| Formula | Space group | System | Method | Remark | Formation energy per atom [eV atom⁻¹] |
|---|---|---|---|---|---|
| hexagonal TaWN$_{2}$ | P-6m2, #187 | - | DFT (LDA) | doubtful: it includes the strain energy of another functional's geometry | -1.01 |
| monoclinic Hf$_{2}$Zr$_{2}$CN$_{3}$ | C2/m, #12 | 2 + 2 superlattice | PET-OMat-S (machine-learned potential) | - | -1.64 |
| TaO2F | P4/mmm | - | DFT (PBE) | - | -2.95 |
| PdNiSi2 | Pmmn | - | DFT (PBEsol) | - | -0.53 |
| hexagonal ordered Na$_{0.5}$Li$_{0.5}$Se | P6$_{3}$/mmc, #194 | - | DFT (r2SCAN) | doubtful: it includes the strain energy of another functional's geometry | -0.96 |
| trigonal Mg$_{6}$O$_{4}$SeS | P-3m1, #164 | 1 + 1 superlattice | SevenNet-l3i5 (machine-learned potential) | - | -1.96 |
| YMnCo | Imma | - | MACE-MPA-0 (machine-learned potential) | - | -0.11 |
| monoclinic AgCuNiSn | Pm, #6 | - | DFT (r2SCAN) | doubtful: it includes the strain energy of another functional's geometry | 0.09 |
| tetragonal HfCoNi | P-4m2, #115 | 2 + 2 superlattice | DFT (PBEsol) | doubtful: it includes the strain energy of another functional's geometry | -0.44 |
| tetragonal ScGaAlN$_{3}$ | I4mm, #107 | - | PET-OMat-S (machine-learned potential) | - | -1.01 |
| orthorhombic ZrNbHfCN$_{2}$ | Pmmn, #59 | 2 + 2 superlattice | PET-OMat-S (machine-learned potential) | - | -1.31 |
| tetragonal BaSrZrSnO$_{6}$ | P4/mmm, #123 | 2 + 2 superlattice | DFT (PBE) | doubtful: it includes the strain energy of another functional's geometry | -2.65 |